[transition-state theory on r²SCAN+rVV10] amorphous MgSiO3, one H2O molecule, at one cell's bottleneck, in a ring of 1 Mg, 5 Si and 6 O atoms, centred 1.23 Å from the nearest atom of the undisturbed glass, closest contact H to O 1.51 Å (remark: not checked against measurements; a learned potential made the glass; bonds of the glass change; for the intact gas, which may also react with the glass; one of the path's saddles is unconfirmed, so the barrier may be too low; a lower path may be missing; uncertain by an order of magnitude or more; a real film may be far more permeable): log10 of the permeability in mol/(m s Pa) (that cell's, dilute gas, 200 °C) = -26.9, log10 of the permeability in mol/(m s Pa) (that cell's, dilute gas, 400 °C) = -23.7, log10 of the permeability in mol/(m s Pa) (that cell's, dilute gas, 900 °C) = -20.3
[transition-state theory on r²SCAN+rVV10] amorphous Y2Si2O7, one triplet O2 molecule, at one cell's bottleneck, in a ring of 2 Y, 4 Si and 6 O atoms, centred 1.34 Å from the nearest atom of the undisturbed glass, closest contact O to O 2.39 Å (remark: not checked against measurements; a learned potential made the glass; bonds of the glass change; the search can miss sites where the gas takes an electron or reacts; a lower path may be missing; uncertain by an order of magnitude or more; a real film may be far more permeable): log10 of the permeability in mol/(m s Pa) (that cell's, dilute gas, 25 °C) = -56.1, log10 of the permeability in mol/(m s Pa) (that cell's, dilute gas, 200 °C) = -41.1, log10 of the permeability in mol/(m s Pa) (that cell's, dilute gas, 400 °C) = -33.4, log10 of the permeability in mol/(m s Pa) (that cell's, dilute gas, 900 °C) = -25.6